1. ordered Ga0.125Al0.875N (Cm), Er_Ga defect, an ordered alloy: HSE06 (remark: this charge state isn't settled) nearest-neighbor Er-N distance (charge state 0) 2.14 Å, Er off-site displacement, q = 0 0.06 Å
2. β-Si3N4 (P63/m), Er on Si's site: DD-RSH-CAM (remark: this charge state isn't settled) nearest-neighbor Er-N distance (charge state +2) 2.20 Å, Er off-site displacement, q = +2 2.24 Å, nearest-neighbor Er-N distance (charge state +1) 2.19 Å, Er off-site displacement, q = +1 2.09 Å, nearest-neighbor Er-N distance (charge state 0) 2.18 Å, Er off-site displacement, q = 0 2.08 Å